crystal & space group & functional & result \\
\hline
PbVF₆ & R-3m & HSE06 & density 5.800 g/cm³; ⟨dNN⟩ 1.949 Å; unit-cell edge length a 7.256 Å; c 7.011 Å; average distance from the Pb site to its 12 nearest neighbors 2.771 Å \\
Mg2Hf2Sc & I4/mmm & r2SCAN & density 6.741 g/cm³; ⟨dNN⟩ 3.135 Å; unit-cell edge length a 3.156 Å; c 22.28 Å; average distance from the Sc site to its 12 nearest neighbors 3.173 Å \\
BaSrCuAsO & P-1 & HSE06 & density 5.470 g/cm³; ⟨dNN⟩ 2.337 Å; unit-cell edge length a 7.976 Å; b-axis length 7.987 Å; c 9.153 Å \\
Zr₃Rh₂Cu & P4/mmm & r2SCAN & density 8.576 g/cm³; ⟨dNN⟩ 2.832 Å; unit-cell edge length a 3.304 Å; c 9.632 Å; average distance from the Rh site to its 14 nearest neighbors 3.023 Å \\
In6AlAsP2Sb4 & Cm & r2SCAN & density 5.251 g/cm³; ⟨dNN⟩ 2.630 Å; unit-cell edge length a 19.20 Å; b-axis length 4.414 Å; c 10.76 Å; lattice angle β of the conventional cell 111.7 deg \\
Cu₂AuIn₄ & C2/m & PBEsol & density 9.202 g/cm³; ⟨dNN⟩ 2.652 Å; unit-cell edge length a 7.408 Å; b-axis length 4.295 Å; c 9.225 Å; lattice angle β of the conventional cell 105.6 deg \\
BaPdIrSi2 & I-4m2 & r2SCAN & density 7.698 g/cm³; ⟨dNN⟩ 2.615 Å; unit-cell edge length a 4.172 Å; c 12.20 Å; average distance from the Pd site to its 4 nearest neighbors 2.395 Å \\
ZrRuSi & P4/nmm & r2SCAN & density 7.181 g/cm³; ⟨dNN⟩ 2.574 Å; unit-cell edge length a 4.012 Å; c 6.333 Å; shortest distance between ruthenium and a neighbouring atom 2.443 Å \\